{"compound": "low-density a-InGaZnO4 model with ρ = 5.53 g·cm⁻³", "system": "In atom (neighbours O at 2.06, 2.07, 2.13, 2.20 and 2.40 Å; nearest metal Ga at 3.14 Å; 5.38 Å from the defect) at an O vacancy holding one H (charge 0; as H on metal; the missing O was bonded to 1 In, 1 Ga and 2 Zn; nearest metals Ga at 1.9 Å, Zn at 2.0 Å, In at 2.2 Å, Zn at 2.7 Å and Ga at 3.5 Å)", "method": "DFT (r2SCAN)", "remark": "a learned potential made the glass; it may ionize in a larger cell; this form is never the stable one in HSE06", "spin-up minus spin-down s-electron count in the atomic PAW sphere [electrons]": 0.006, "atomic p spin population (PAW sphere) [electrons]": 0.001, "net spin of d character in the atom's projector augmented-wave sphere [electrons]": 0.000}